Relaxed structures from a DFT study of Ni(CO)4 adsorbed on Ni/Si-terminated NiSi(111) precovered with 4.3 I per nm²

They can include metastable forms and reference structures, such as a clean host or a free molecule. Learned potentials proposed many of the starting structures, and made any amorphous part.

A slab (C4I5Ni43O4Si48), relaxed in rev-vdW-DF2 with the first 51 atoms held:
104
Lattice="12.2077 0 0 -3.6401 9.4845 0 0 0 30" pbc="T T F"
Si 10.925 0.632 6
Si 5.643 3.794 6
Si 0.36 6.955 6
Ni 10.224 2.833 6.214
Ni 4.942 5.995 6.214
Ni -0.341 9.156 6.214
Si 5.426 0.475 6.349
Si 0.144 3.637 6.349
Si 7.069 6.798 6.349
Si 1.746 1.488 6.425
Si 8.671 4.65 6.425
Si 3.389 7.811 6.425
Ni 3.874 2.291 6.56
Ni -1.409 5.453 6.56
Ni 5.516 8.614 6.56
Si 8.455 1.331 6.774
Si 3.172 4.492 6.774
Si -2.11 7.654 6.774
Ni 6.365 2.25 7.511
Ni 1.083 5.412 7.511
Ni 8.008 8.573 7.511
Ni -0.119 1.743 7.78
Ni 6.806 4.905 7.78
Ni 1.523 8.066 7.78
Si 9.998 2.662 8.517
Si 4.716 5.824 8.517
Si -0.567 8.985 8.517
Ni 2.372 1.702 8.731
Ni 9.297 4.863 8.731
Ni 4.015 8.025 8.731
Si 6.102 0.357 8.942
Si 4.499 2.505 8.866
Si 0.82 3.518 8.942
Si -0.783 5.667 8.866
Si 7.745 6.68 8.942
Si 6.142 8.828 8.866
Ni 8.229 1.16 9.077
Ni 2.947 4.321 9.077
Ni -2.336 7.483 9.077
Si 0.603 0.2 9.291
Si 7.528 3.361 9.291
Si 2.246 6.522 9.291
Ni 10.721 1.119 10.028
Ni 5.438 4.28 10.028
Ni 0.156 7.441 10.028
Ni 4.236 0.612 10.296
Ni -1.046 3.773 10.296
Ni 5.879 6.934 10.296
Si 2.147 1.531 11.033
Si 9.072 4.692 11.033
Si 3.789 7.854 11.033
Ni 1.432 3.726 11.228
Ni 6.678 0.597 11.33
Ni 8.328 6.89 11.282
Si 8.86 1.389 11.403
Si 5.147 2.408 11.416
Si 3.567 4.546 11.371
Si -0.133 5.553 11.395
Si -1.709 7.688 11.411
Si 6.824 8.727 11.389
Ni 7.315 3.157 11.543
Ni -3.229 9.472 11.526
Ni 2.008 6.344 11.565
Si -0.334 2.195 11.825
Si 6.581 5.367 11.844
Si 1.33 8.548 11.823
Ni 4.47 6.314 12.6
Ni 9.692 3.106 12.734
Ni 4.966 8.993 12.685
Ni -0.82 9.434 12.714
Ni 3.287 2.631 12.818
Ni -2.016 5.812 12.812
Ni 5.746 2.488 13.605
Si 1.276 3.47 13.568
Ni 0.451 5.686 13.576
Ni 7.464 8.835 13.567
Si 8.195 6.614 13.709
Si 0.913 0.29 13.838
Si 6.462 0.266 13.796
Si 7.77 3.447 13.865
Si 2.564 6.327 13.937
Si 4.154 4.396 13.991
Ni 1.109 8.184 14.031
Ni -0.538 1.973 14.077
Ni 6.336 5.191 14.114
Si -1.083 7.46 14.106
Si 9.572 1.083 14.16
Si -1.093 4.208 14.169
Si 5.748 7.432 14.187
Si 4.09 1.032 14.338
C 4.422 9.431 14.749
O 4.795 8.2 15.381
Ni 8.412 1.32 16.352
I 1.779 7.241 16.382
I -0.486 3.396 16.534
I 5.146 4.868 16.455
I -2.165 7.305 16.456
I 3.207 1.356 16.665
C 8.425 3.078 16.777
C 9.83 0.472 17.143
O 8.368 4.091 17.32
C 7.029 0.858 17.451
O 7.023 9.425 17.722
O 6.337 0.681 18.348

A slab (C4I5Ni43O4Si48), relaxed in rev-vdW-DF2 with the first 51 atoms held:
104
Lattice="12.2077 0 0 -3.6401 9.4845 0 0 0 30" pbc="T T F"
Si 10.925 0.632 6
Si 5.643 3.794 6
Si 0.36 6.955 6
Ni 10.224 2.833 6.214
Ni 4.942 5.995 6.214
Ni -0.341 9.156 6.214
Si 5.426 0.475 6.349
Si 0.144 3.637 6.349
Si 7.069 6.798 6.349
Si 1.746 1.488 6.425
Si 8.671 4.65 6.425
Si 3.389 7.811 6.425
Ni 3.874 2.291 6.56
Ni -1.409 5.453 6.56
Ni 5.516 8.614 6.56
Si 8.455 1.331 6.774
Si 3.172 4.492 6.774
Si -2.11 7.654 6.774
Ni 6.365 2.25 7.511
Ni 1.083 5.412 7.511
Ni 8.008 8.573 7.511
Ni -0.119 1.743 7.78
Ni 6.806 4.905 7.78
Ni 1.523 8.066 7.78
Si 9.998 2.662 8.517
Si 4.716 5.824 8.517
Si -0.567 8.985 8.517
Ni 2.372 1.702 8.731
Ni 9.297 4.863 8.731
Ni 4.015 8.025 8.731
Si 6.102 0.357 8.942
Si 4.499 2.505 8.866
Si 0.82 3.518 8.942
Si -0.783 5.667 8.866
Si 7.745 6.68 8.942
Si 6.142 8.828 8.866
Ni 8.229 1.16 9.077
Ni 2.947 4.321 9.077
Ni -2.336 7.483 9.077
Si 0.603 0.2 9.291
Si 7.528 3.361 9.291
Si 2.246 6.522 9.291
Ni 10.721 1.119 10.028
Ni 5.438 4.28 10.028
Ni 0.156 7.441 10.028
Ni 4.236 0.612 10.296
Ni -1.046 3.773 10.296
Ni 5.879 6.934 10.296
Si 2.147 1.531 11.033
Si 9.072 4.692 11.033
Si 3.789 7.854 11.033
Ni 1.451 3.744 11.168
Ni 6.693 0.581 11.302
Ni 8.355 6.905 11.256
Si 6.83 8.731 11.335
Si 8.859 1.41 11.392
Si 3.597 4.536 11.412
Si -0.096 5.538 11.425
Si -1.705 7.691 11.382
Si 5.172 2.39 11.541
Ni 2.049 6.302 11.535
Ni 0.408 0.036 11.588
Ni 7.316 3.162 11.614
Si -0.279 2.247 11.8
Si 6.582 5.392 11.845
Si 1.278 8.518 11.775
Ni 2.817 -0.001 12.589
Ni 4.964 8.944 12.65
Ni 4.466 6.334 12.716
Ni 9.714 3.124 12.761
Ni -1.98 5.762 12.765
Ni 3.299 2.687 12.905
Si 1.256 3.558 13.508
Ni 7.445 8.758 13.5
Si 6.478 0.228 13.63
Ni 0.489 5.793 13.613
Si 8.24 6.606 13.605
Si 9.659 1.065 13.915
Si 2.572 6.722 13.888
Ni -0.479 1.941 14.024
Ni 5.701 2.562 14.04
Si 7.893 3.58 14.026
Si 4.244 4.426 14.015
Si -1.128 7.509 13.974
Ni 1.041 8.316 14.024
Si -2.707 9.39 14.012
Ni 6.379 5.242 14.122
Si 3.997 1.011 14.238
Si -1.055 4.229 14.27
Si 5.795 7.49 14.389
C 8.13 0.11 14.625
O 4.824 8.475 15.417
Ni 7.223 1.558 15.662
C 8.287 3.141 15.948
C 5.656 2.612 15.976
I 2.986 5.29 16.232
I 0.605 1.314 16.3
I 0.468 9.071 16.514
I -0.943 5.192 16.621
I 6.698 6.189 16.61
O 5.064 2.989 16.913
O 8.786 3.479 16.953
C 7.423 0.776 17.277
O 7.604 0.299 18.299

A slab (C4I5Ni43O4Si48), relaxed in rev-vdW-DF2 with the first 51 atoms held:
104
Lattice="12.2077 0 0 -3.6401 9.4845 0 0 0 30" pbc="T T F"
Si 10.925 0.632 6
Si 5.643 3.794 6
Si 0.36 6.955 6
Ni 10.224 2.833 6.214
Ni 4.942 5.995 6.214
Ni -0.341 9.156 6.214
Si 5.426 0.475 6.349
Si 0.144 3.637 6.349
Si 7.069 6.798 6.349
Si 1.746 1.488 6.425
Si 8.671 4.65 6.425
Si 3.389 7.811 6.425
Ni 3.874 2.291 6.56
Ni -1.409 5.453 6.56
Ni 5.516 8.614 6.56
Si 8.455 1.331 6.774
Si 3.172 4.492 6.774
Si -2.11 7.654 6.774
Ni 6.365 2.25 7.511
Ni 1.083 5.412 7.511
Ni 8.008 8.573 7.511
Ni -0.119 1.743 7.78
Ni 6.806 4.905 7.78
Ni 1.523 8.066 7.78
Si 9.998 2.662 8.517
Si 4.716 5.824 8.517
Si -0.567 8.985 8.517
Ni 2.372 1.702 8.731
Ni 9.297 4.863 8.731
Ni 4.015 8.025 8.731
Si 6.102 0.357 8.942
Si 4.499 2.505 8.866
Si 0.82 3.518 8.942
Si -0.783 5.667 8.866
Si 7.745 6.68 8.942
Si 6.142 8.828 8.866
Ni 8.229 1.16 9.077
Ni 2.947 4.321 9.077
Ni -2.336 7.483 9.077
Si 0.603 0.2 9.291
Si 7.528 3.361 9.291
Si 2.246 6.522 9.291
Ni 10.721 1.119 10.028
Ni 5.438 4.28 10.028
Ni 0.156 7.441 10.028
Ni 4.236 0.612 10.296
Ni -1.046 3.773 10.296
Ni 5.879 6.934 10.296
Si 2.147 1.531 11.033
Si 9.072 4.692 11.033
Si 3.789 7.854 11.033
Ni 1.457 3.761 11.166
Ni 8.355 6.912 11.24
Ni 6.678 0.563 11.316
Si 8.845 1.379 11.415
Si 5.153 2.392 11.415
Si 3.583 4.542 11.402
Si -0.08 5.55 11.431
Si -1.711 7.708 11.374
Si 6.806 8.723 11.381
Ni 7.318 3.142 11.51
Ni 0.375 0.052 11.63
Ni 2.055 6.349 11.584
Si -0.274 2.26 11.766
Si 6.619 5.368 11.831
Si 1.269 8.558 11.918
Ni 2.777 0.001 12.627
Ni 9.767 3.117 12.703
Ni 4.483 6.26 12.652
Ni 4.925 8.952 12.743
Ni 3.3 2.666 12.828
Ni -1.98 5.719 12.76
Si 1.282 3.523 13.505
Ni 5.815 2.506 13.593
Si 8.221 6.589 13.594
Ni 7.327 8.754 13.599
Ni 0.508 5.775 13.653
Si 6.539 0.283 13.773
Si 7.841 3.432 13.797
Ni -0.4 1.852 13.948
Si 2.582 6.798 13.928
Si -1.24 7.467 13.916
Si 9.633 1.133 14.028
Si 4.315 4.313 14.02
Si -2.779 9.318 14.037
Ni 6.418 5.149 14.101
Si -1.041 4.155 14.244
Ni 0.772 8.337 14.199
Si 4.113 1.153 14.359
Si 5.757 7.357 14.383
C 3.439 8.208 14.949
O 4.635 7.903 15.559
C 0.436 8.197 16.083
Ni 2.091 9.184 16.055
I 3.015 4.923 16.235
I 0.805 1.19 16.265
C 4.574 1.295 16.293
I 8.759 1.549 16.409
I 6.903 5.849 16.569
I -1.29 4.696 16.659
O -0.246 7.845 16.967
O 4.376 2.004 17.216
C 2.753 8.946 17.692
O 3.158 8.722 18.739

A slab (C4I5Ni43O4Si48), relaxed in rev-vdW-DF2 with the first 51 atoms held:
104
Lattice="12.2077 0 0 -3.6401 9.4845 0 0 0 30" pbc="T T F"
Si 10.925 0.632 6
Si 5.643 3.794 6
Si 0.36 6.955 6
Ni 10.224 2.833 6.214
Ni 4.942 5.995 6.214
Ni -0.341 9.156 6.214
Si 5.426 0.475 6.349
Si 0.144 3.637 6.349
Si 7.069 6.798 6.349
Si 1.746 1.488 6.425
Si 8.671 4.65 6.425
Si 3.389 7.811 6.425
Ni 3.874 2.291 6.56
Ni -1.409 5.453 6.56
Ni 5.516 8.614 6.56
Si 8.455 1.331 6.774
Si 3.172 4.492 6.774
Si -2.11 7.654 6.774
Ni 6.365 2.25 7.511
Ni 1.083 5.412 7.511
Ni 8.008 8.573 7.511
Ni -0.119 1.743 7.78
Ni 6.806 4.905 7.78
Ni 1.523 8.066 7.78
Si 9.998 2.662 8.517
Si 4.716 5.824 8.517
Si -0.567 8.985 8.517
Ni 2.372 1.702 8.731
Ni 9.297 4.863 8.731
Ni 4.015 8.025 8.731
Si 6.102 0.357 8.942
Si 4.499 2.505 8.866
Si 0.82 3.518 8.942
Si -0.783 5.667 8.866
Si 7.745 6.68 8.942
Si 6.142 8.828 8.866
Ni 8.229 1.16 9.077
Ni 2.947 4.321 9.077
Ni -2.336 7.483 9.077
Si 0.603 0.2 9.291
Si 7.528 3.361 9.291
Si 2.246 6.522 9.291
Ni 10.721 1.119 10.028
Ni 5.438 4.28 10.028
Ni 0.156 7.441 10.028
Ni 4.236 0.612 10.296
Ni -1.046 3.773 10.296
Ni 5.879 6.934 10.296
Si 2.147 1.531 11.033
Si 9.072 4.692 11.033
Si 3.789 7.854 11.033
Ni 1.436 3.723 11.221
Ni 8.361 6.9 11.207
Ni 6.7 0.58 11.28
Si 8.854 1.378 11.406
Si 5.163 2.4 11.395
Si 3.581 4.546 11.414
Si -1.702 7.677 11.4
Si 6.811 8.712 11.441
Si -0.115 5.543 11.466
Ni 2.03 6.31 11.544
Ni 7.316 3.204 11.616
Ni -3.249 9.479 11.56
Si -0.324 2.216 11.821
Si 6.614 5.406 11.793
Si 1.302 8.526 11.822
Ni 9.762 3.159 12.621
Ni -0.814 9.475 12.573
Ni 4.429 6.273 12.749
Ni 3.291 2.674 12.814
Ni -2.026 5.802 12.84
Ni 4.922 8.934 12.785
Si 6.549 0.242 13.648
Ni 5.765 2.482 13.588
Si 1.284 3.49 13.598
Si 8.181 6.7 13.581
Ni 0.457 5.738 13.685
Ni 7.368 8.876 13.661
Si 0.923 0.1 13.938
Si 2.514 6.641 13.873
Si 9.505 1.186 13.988
Ni -0.496 1.916 14.047
Si 7.878 3.027 14.039
Ni 6.462 5.051 13.986
Si -1.136 7.565 13.989
Si 4.296 4.284 14.112
Ni 1.031 8.3 14.064
Si 4.151 1.053 14.157
Si -1.079 4.18 14.188
Si 5.787 7.34 14.289
I 7.533 4.423 16.288
I -0.968 3.131 16.537
I 3.358 4.353 16.492
I 3.953 0.25 16.55
I 5.234 7.9 16.675
O 9.173 7.738 17.122
C -3.244 8.46 17.989
Ni 0.099 0.068 19.403
C 10.589 0.647 19.416
C 1.222 1.489 19.362
O 1.932 2.389 19.368
O 9.504 1.014 19.454
C -3.233 8.61 20.918
O -3.036 8.012 21.876

A slab (C4I5Ni43O4Si48), relaxed in rev-vdW-DF2 with the first 51 atoms held:
104
Lattice="12.2077 0 0 -3.6401 9.4845 0 0 0 32.5" pbc="T T F"
Si 10.925 0.632 6
Si 5.643 3.794 6
Si 0.36 6.955 6
Ni 10.224 2.833 6.214
Ni 4.942 5.995 6.214
Ni -0.341 9.156 6.214
Si 5.426 0.475 6.349
Si 0.144 3.637 6.349
Si 7.069 6.798 6.349
Si 1.746 1.488 6.425
Si 8.671 4.65 6.425
Si 3.389 7.811 6.425
Ni 3.874 2.291 6.56
Ni -1.409 5.453 6.56
Ni 5.516 8.614 6.56
Si 8.455 1.331 6.774
Si 3.172 4.492 6.774
Si -2.11 7.654 6.774
Ni 6.365 2.25 7.511
Ni 1.083 5.412 7.511
Ni 8.008 8.573 7.511
Ni -0.119 1.743 7.78
Ni 6.806 4.905 7.78
Ni 1.523 8.066 7.78
Si 9.998 2.662 8.517
Si 4.716 5.824 8.517
Si -0.567 8.985 8.517
Ni 2.372 1.702 8.731
Ni 9.297 4.863 8.731
Ni 4.015 8.025 8.731
Si 6.102 0.357 8.942
Si 4.499 2.505 8.866
Si 0.82 3.518 8.942
Si -0.783 5.667 8.866
Si 7.745 6.68 8.942
Si 6.142 8.828 8.866
Ni 8.229 1.16 9.077
Ni 2.947 4.321 9.077
Ni -2.336 7.483 9.077
Si 0.603 0.2 9.291
Si 7.528 3.361 9.291
Si 2.246 6.522 9.291
Ni 10.721 1.119 10.028
Ni 5.438 4.28 10.028
Ni 0.156 7.441 10.028
Ni 4.236 0.612 10.296
Ni -1.046 3.773 10.296
Ni 5.879 6.934 10.296
Si 2.147 1.531 11.033
Si 9.072 4.692 11.033
Si 3.789 7.854 11.033
Ni 1.438 3.725 11.221
Ni 8.361 6.9 11.203
Ni 6.7 0.581 11.283
Si 8.854 1.378 11.406
Si 5.162 2.399 11.4
Si 3.582 4.547 11.413
Si -1.702 7.676 11.401
Si 6.811 8.712 11.441
Si -0.114 5.543 11.466
Ni 2.031 6.313 11.546
Ni 7.317 3.205 11.619
Ni -3.248 9.478 11.559
Si -0.319 2.217 11.82
Si 6.611 5.406 11.792
Si 1.305 8.529 11.817
Ni 9.764 3.156 12.618
Ni -0.813 9.471 12.574
Ni 3.294 2.673 12.821
Ni -2.022 5.798 12.837
Ni 4.43 6.272 12.755
Ni 4.923 8.935 12.788
Ni 5.766 2.479 13.595
Si 1.289 3.496 13.596
Si 8.184 6.706 13.573
Si 6.545 0.236 13.652
Ni 0.457 5.735 13.689
Ni 7.371 8.881 13.661
Si 0.927 0.102 13.939
Si 2.514 6.624 13.883
Si 9.507 1.188 13.985
Ni -0.492 1.914 14.045
Si 7.88 3.023 14.039
Ni 6.468 5.05 13.985
Si -1.135 7.562 13.99
Si 4.297 4.282 14.118
Ni 1.035 8.293 14.052
Si 4.149 1.047 14.169
Si -1.076 4.174 14.19
Si 5.793 7.341 14.288
I 7.575 4.461 16.275
I -0.957 3.097 16.536
I 3.383 4.39 16.509
I 3.902 0.294 16.564
I 5.331 7.921 16.687
O 2.481 4.947 20.22
O 4.209 0.432 20.28
C 2.539 3.972 20.819
C 3.594 1.21 20.855
Ni 2.614 2.429 21.767
C 0.935 1.794 21.996
O -0.129 1.39 22.13
C 3.383 2.729 23.378
O 3.876 2.913 24.396
